formula & symmetry & case & method & true compressive stress (at 0.8% compressive strain) [GPa] & true compressive stress (at 2% compressive strain) [GPa] & true compressive stress (at 4% compressive strain) [GPa] & true compressive stress (at 6% compressive strain) [GPa] & true compressive stress (at 8% compressive strain) [GPa] & true compressive stress (at 10% compressive strain) [GPa] \\
\hline
BAs & F$\bar{4}$3m, cubic & in compression along [100], other stresses relaxed & DFT-PBEsol & 1.98 & 4.94 & 9.71 & 14.3 & 18.2 & 21.3 \\
GaSb & F$\bar{4}$3m, cubic & in compression along [110], other stresses relaxed & RPBE & 0.58 & 1.52 & 3.17 & 4.96 & 6.81 & 8.68 \\
Al$_{3}$Sc & Pm$\bar{3}$m, cubic & L12 structure, in compression along [111], other stresses relaxed & RPBE & 1.37 & 3.51 & 7.27 & 11.3 & 15.9 & 21.0 \\